Computed values

- layered hexagonal (held flat) AlN with Ca on 12.5% of the cation sites and compensating vacancies on 4.17% of the N sites, stress-free, one quasi-random Al42Ca6N46 cell: r2SCAN+rVV10 mean qB(Al) 2.51 e, mean qB(Ca) 1.36 e, mean qB(N) -2.47 e
- rearranged amorphous Si₃N₄ with F and NH, one impact of a neutral 35 eV Ar atom, normally incident, offset 0.1 Å from the centre of the widest interatomic gap at the top, straight-line path 0.24 Å from the H 1.7 Å below the top and 0.37 Å from the N 2.5 Å below the top, Ts = 0 K, depth positive into the host from its highest atom, negative above: r2SCAN molecular dynamics (remark: the slab is thin for this impact; one trajectory, not a mean; a learned potential made the glass) depth of the projectile at t = 1 fs -1.22 Å, depth of the projectile at t = 6 fs -0.57 Å, depth of the projectile at t = 11 fs 0.08 Å, depth of the projectile at t = 16 fs 0.69 Å, depth of the projectile at t = 21.5 fs 1.25 Å, depth of the projectile at t = 22.5 fs 1.34 Å
- O vacancy with Mg in place of Hf beside it near the interface of amorphous HfO2 on amorphous In2O3, 0.6 Å deep in a-In₂O₃, measured from interface 1: r2SCAN (remark: one site in one model; one charge is only metastable; the glass itself may hold the carrier; the same calculation in HSE06 missed its lab check) E(-1/-2) − EV, with EV of amorphous In₂O₃ 1.47 eV
- single Nb adatom at a type-A step edge (square microfacet) of Pd(111): transition-state theory on RPBE with PBEsol's prefactor (remark: the same calculation in r2SCAN+rVV10 missed its lab check on barriers; the adatom is metastable, as it's lower once it enters or rearranges the surface; the program warned about an electronic state; the slab's magnetism may be an artefact) jump rate per path parallel to the step at its foot, 25 °C 0.56 s⁻¹, jump rate per path parallel to the step at its foot, 100 °C 220 s⁻¹, jump rate per path parallel to the step at its foot, 250 °C 190000 s⁻¹, jump rate per path parallel to the step at its foot, 400 °C 8.3e+06 s⁻¹
- Ge(111), with one H on each top Ge atom, etch step (*Ge)SiBr3 + HCl(g) → *GeH + SiBr3Cl(g) (HCl breaking the last Si-Ge back bond), 1.25 nm² cell: HSE06-D3(BJ)//r2SCAN+rVV10 (remark: its k-points omit Γ, so the gap may be too wide) position of the slab's lowest empty electronic level after the step and loss of any gaseous product (vacuum level set to zero) -3.05 eV
- Ga on Hf's site near the interface of amorphous HfO2 on amorphous InGa3Zn2O8, 6.1 Å into the amorphous HfO2 from interface 1, at a site bonded to 7 O, Fermi level at the VBM of amorphous InGa3Zn2O8, against α-Ga and hcp Hf: HSE06 (remark: one site in one model; a hybrid's energy for a metal is a doubtful reference; not checked against measurements) E_f (q = 0) 7.74 eV, E_f (q = -1) 9.17 eV
- saddle point for the gas-phase TaH₃(CH₃O)₂ + AlH₃ → TaH₄(CH₃O) + AlH₂(CH₃O) ligand-exchange reaction, reaction path with 2S+1 = 1: ωB97X-D3(BJ) imaginary frequency magnitude 273 1/cm, length of the additional Ta-Al bond between the two reactants 2.76 Å, Mayer bond order (MBO) of the additional Ta–Al bond linking the reactants 0.35, length of the additional H-Al bond between the two reactants 1.89 Å, Mayer bond order (MBO) of the additional H–Al bond linking the reactants 0.30, net charge of the first reactant fragment from Hirshfeld population analysis 0.09 e
- CH₂CHCHCH₂* on Ir(100), periodic surface cell of 1.19 square nanometres: rev-vdW-DF2 ΔE_ads per adsorbate (mean, 0.8 nm^-2, negative = exothermic) -3.05 eV, ΔE_ads per adsorbate (mean, 1.7 nm^-2, negative = exothermic) -3.02 eV, ΔE_ads per adsorbate (mean, 2.5 nm^-2, negative = exothermic) -2.92 eV, ΔE_ads per adsorbate (mean, 3.4 nm^-2, negative = exothermic) -2.85 eV
- Lu-doped polar orthorhombic ZrO₂ (Pca2₁) with Lu on 6.25% of cation sites and charge-compensating vacancies on 1.56% of O sites, biaxially strained (+2%) (111) film, single Zr₃₀Lu₂O₆₃ SQS, coherent polarization reversal by exchange of the polar and nonpolar spacer layers: r2SCAN+rVV10 (remark: not checked against measurements) polarization switching barrier 17.5 meV per formula unit, relative energy of the reversed state (initial state = 0, dopants not redistributed) 7.2 meV per formula unit, c-axis spontaneous polarization, half the polarization change on switching 41.7 μC cm⁻², out-of-plane spontaneous polarisation 23.7 μC cm⁻²
- Ru(0001) with no preadsorbed species, band of the symmetric Ru-N stretch of NH2 bonded to two Ru (one mode per cell) at the reacting site after the step NH3 → NH2* + H* (NH3 dissociates at a bond to H), slab model with a cell area of 1.0 nm²: r2SCAN+rVV10 (remark: the product may have lower forms) mean bond distance of the stretching bonds 2.104 Å, axial component of the bond's Cartesian interatomic force constant 7.4 eV/Å²
- Hf substituting for one Si atom at a depth of 5.0 Å in Ni/Si-terminated NiSi(010), cell edges b₀ < a₀ < c₀: rev-vdW-DF2 (remark: this method missed its lab check on pure metals) substitution energy of Hf for Si relative to bulk Hf and bulk Si 0.79 eV
- O adatom on O-precovered (11.7 per nm²), Si-terminated NbSi₂(101̄2), periodic surface cell of 1.53 square nanometres: r2SCAN+rVV10//rev-vdW-DF2 (remark: the same calculation in rev-vdW-DF2 missed its lab check on clean surfaces; the surface itself rearranges; the layer has a lower arrangement that the search missed; may include a further rebuilding of the surface) formation energy w.r.t. H₂O(g) + H₂(g) -1.66 eV, E_ads − E_ads(clean surface), positive if weaker -0.19 eV
- *MoOCl₃ → *MoOCl₂ + *Cl on CO*-precovered Mo(110), 10.7 CO* nm⁻², periodic surface cell of 1.12 square nanometres: harmonic transition-state theory on RPBE//rev-vdW-DF2 (remark: the saddle has no imaginary mode on a rigid slab; may be too fast, as any rise to the separated fragments isn't counted) base-10 logarithm of the reaction probability per incident gas molecule at 300 °C, if not blocked by the layer -32.1
- h-BN (P63/mmc), N on B's site next to interstitial H, at the measured lattice, charge 0, spin 1/2, about Cs symmetry, nucleus: B with 3 N at 1.45 to 1.48 Å, 2.51 Å from the atom with the most spin, mean of 2 alike: HSE06 (remark: in a test radical the isotropic part was over 25% off the all-electron value) smallest-magnitude principal value of the ¹¹B hyperfine tensor 5.38 MHz, intermediate-magnitude principal value of the ¹¹B hyperfine tensor 7.77 MHz, largest-magnitude principal value of A(¹¹B) 14.4 MHz, core-polarization contribution to the ¹¹B isotropic hyperfine coupling constant -3.08 MHz
- amorphous In-Ga oxide (In:Ga = 3:1), O atom (neighbours Ga at 1.87 Å (which has 4 O), In at 2.19 Å (6 O), In at 2.33 Å (6 O), In at 2.46 Å (7 O)), defect-free, quenched sample 7: HSE06 ΔSCF on r2SCAN geometries (remark: not checked against measurements; a learned potential made the glass) ΔEB(O 1s) with respect to the pristine-film O average 0.00 eV
- zinc-blende Si₀.₅Ge₀.₅, Ag substituting for Si (AgSi), an ordered alloy, charge -1, spin 1, about C3v symmetry, nucleus: Ge with 4 Si at 2.40 to 2.41 Å, 6.05 Å from the atom with the most spin, mean of 6 alike: DD-PBE0 on HSE06 geometries (remark: the ground state is unsure; the isotropic part lacks core polarization) a_iso(⁷³Ge) -5.12 MHz, uniaxial part (A∥ − A_iso)/2 of the Ge-73 hyperfine tensor -0.95 MHz
- the gas-phase reaction WCl5 + Si(NH2)(OSiH3)3 → W(NHSi(OSiH3)3)Cl4 + HCl, second reactant: a molecular model of an amino group on oxide; surface modeled: silicon oxynitride: PBE0-D3(BJ)//ωB97X-D3(BJ) (remark: not checked against measurements; strong spin-orbit coupling is left out) enthalpy of activation at 298 K (doublet pathway, from separated reactants) -7.5 kJ/mol
- a single W adatom on Ta(110) with Cu in a quarter of its top layer: transition-state theory on r2SCAN+rVV10 (remark: not checked against measurements; the added element's arrangement is assumed; the prefactor is assumed, and may be tenfold off) rate per path of the adatom exchange mechanism with a surface-layer atom at 25 °C 390000 s⁻¹, rate per path of the adatom exchange mechanism with a surface-layer atom at 100 °C 9.7e+06 s⁻¹, rate per path of the adatom exchange mechanism with a surface-layer atom at 250 °C 3.8e+08 s⁻¹, rate per path of the adatom exchange mechanism with a surface-layer atom at 400 °C 2.9e+09 s⁻¹
- gaseous SiMe2(tBu), name: (tert-butyl)dimethylsilicon: binary-encounter-Bethe (BEB) theory on G0W0 levels//ωB97X-D3(BJ) (remark: not checked against measurements) total cross section for ionization by electron impact at 8 eV 0.108 Å², total cross section for ionization by electron impact at 10 eV 0.501 Å², total cross section for ionization by electron impact at 12 eV 1.25 Å², total cross section for ionization by electron impact at 15 eV 3.47 Å², total cross section for ionization by electron impact at 20 eV 8.79 Å², total cross section for ionization by electron impact at 30 eV 16.1 Å²
- sapphire (Al₂O₃), H at an interstitial site complexed with Ga substituting for Al (Hᵢ–Ga_{Al}), N↑ − N↓ equivalent to 1 μB at q = -2 and 0 μB at q = -3, higher-lying local minimum at q = -2: DD-r2SCAN (remark: it has rearranged away from the named sites; the pair isn't bound at some charges) transition level ε(−2/−3) measured from the VBM 8.45 eV, transition level ε(−2/−3) measured down from the CBM 1.70 eV
- a-GeSe, reaction Ge-Ge + H2 → Ge-H + H-Ge of one molecule with one Ge-Ge bond, at one representative 2.55 Å bond, attacked Ge coordinated to 2 Se and 2 Ge, leaving Ge coordinated to 3 Se and 1 Ge at 105°, 115° and 132° to that bond: PBE0-D3(BJ) on r2SCAN+rVV10 geometries (remark: a learned potential made the glass) calculated Eg(Γ) before the molecule arrives 1.97 eV, calculated HOMO–LUMO gap of the reactant-complex cell at Γ 1.97 eV, calculated Eg(Γ) of the product cell 1.85 eV
- amorphous phase of In-Ga-Zn-O with 1:3:2 cation stoichiometry, Zn atom (bonded to 4 O; 3.68 Å from the defect) at interstitial H (charge -1; as H on metal; nearest metals Ga at 1.6 Å, Zn at 2.3 Å, Zn at 2.4 Å, Ga at 2.7 Å and Zn at 3.1 Å): r2SCAN (remark: such values missed their lab check; a learned potential made the glass; usually not the lowest form at this charge) ⁶⁷Zn quadrupole coupling constant (C_Q) 27.2 MHz, quadrupolar asymmetry 0.56
- reaction Ni(tmeda)* → Ni(CH3N(CH2)CH2CH2N(CH3)CH3)* + H* on Al-terminated Ni2Al3(10-11), tmeda: tetramethylethylenediamine: rev-vdW-DF2 (remark: this method missed its lab check) activation barrier relative to the adsorbed reactant 1.39 eV
- gaseous MeNH2, name: methylamine: binary-encounter-Bethe (BEB) theory on G0W0 levels//ωB97X-D3(BJ) (remark: not checked against measurements) total cross section for ionization by electron impact at 70 eV 6.01 Å², total cross section for ionization by electron impact at 100 eV 5.89 Å², total cross section for ionization by electron impact at 200 eV 4.71 Å², total cross section for ionization by electron impact at 500 eV 2.77 Å², total cross section for ionization by electron impact at 1000 eV 1.68 Å²
- α-cristobalite SiO₂(101) at 4.9 single silanols nm⁻² after addition of HF (2.5 nm⁻²), one impact of a neutral 50 eV Ar atom, impacting along the normal, with in-plane distances of 1.30 Å from O (1.1 Å below the surface top) and 0.26 Å from Si (2.1 Å below the surface top), at 0 K: r2SCAN molecular dynamics (remark: one trajectory, not a mean) energy of the most energetic O recoil in the target 8.47 eV, energy of the most energetic H recoil in the target 0.49 eV, energy of the most energetic F recoil in the target 0.92 eV
- freestanding Hf₀.₅Zr₀.₅O₂ membrane with (101) faces and 6 cation layers, derived from the tetragonal P42/nmc polymorph, indexed on a 3.6 × 3.6 × 5.2 Å cell, Hf and Zr in alternate planes, bare, doped with 1 Y for Hf and 1 interstitial H per 45 Å² cell, dopants in the middle layers: LDA on r2SCAN+rVV10 geometries (remark: not checked against measurements; the doped film is only metastable) ΔE_sol for host + bixbyite Y₂O₃ + H₂O → doped host + monoclinic HfO₂ 0.057 eV per Y, size of the change in the vacuum-level discontinuity caused by doping 0.15 eV
- ZnTe (zinc telluride), Sb substituting for Zn (SbZn), lowest formation energy configuration for each q: DD-r2SCAN (remark: not checked against measurements) Ω_rel for q = +2 with EF at the valence-band maximum 31.3 Å^3, charge-state +2 relaxation volume, Fermi level pinned to the conduction band edge 65.1 Å^3, dE_f/dε_∥ ((001) biaxial strain, tension positive, charge state +2, EF = E_VBM) -91 meV/%, formation energy strain slope, uniaxial tension ∥ [110], q = +2, EF − E_VBM = 0 -45 meV/%
- reaction chd* → cyclo[CH2CHCHCHCHCH]* + H* on Rh(111) precovered with 2.5 Me-amd per nm², 1.57 nm² cell, Me-amd: N,N'-dimethylacetamidinate, chd: 1,3-cyclohexadiene: RPBE//rev-vdW-DF2 (remark: the clean surface's cell may differ in width; the clean surface's value is doubtful) change in transition-state energy from the clean surface, with both energies relative to the gas 2.09 eV
- antipolar orthorhombic (Pbca) HfO₂ doped with 6.25 cat.% Gd, charge-compensated by oxygen vacancies on 1.56% of the O sites, in-plane lattice fixed to the polar phase's (001) plane at 0% biaxial strain, most stable orientation of this phase, one Hf₃₀Gd₂O₆₃ special quasirandom structure: r2SCAN+rVV10 average volume per cation 33.50 Å^3, average in-plane stress (positive = tensile, negative = compressive) 0.9 GPa
- the reaction Mo(NH3)(PF3)* → Mo(PF3)* + NH3* on Mo/N-terminated β-Mo2N(001): r2SCAN+rVV10//rev-vdW-DF2 (remark: this method puts whole depositions too far uphill; the program warned about an electronic state) surface reaction energy ΔE, each adsorbate in its own cell -0.29 eV
- gas-phase ion-pair formation e⁻ + triaz → (CH3)2CHNN⁻ (as loosely held pieces) + NiPr⁺ (rearranged) + e⁻, parent molecule: the neutral radical of the 1,3-diisopropyltriazenido ligand: CCSD(T)//ωB97X-D3(BJ) (remark: not checked against measurements) thermodynamic threshold energy at 0 K 7.43 eV
- the reaction IrCl3* → IrCl2* + Cl* on Si-terminated IrSi(011) (axes b < a < c) precovered with 12.7 H per nm², 1.57 nm² cell: harmonic transition-state theory on rev-vdW-DF2 (remark: this method missed its lab check on clean surfaces' barriers; the barrier may be too high, as the path starts above the reactants' lowest state; no saddle, and the path may rise further; may be too fast, as any rise to the separated fragments isn't counted) base-10 logarithm of the reaction probability per incident gas molecule at 300 °C, if not blocked by the layer 0.0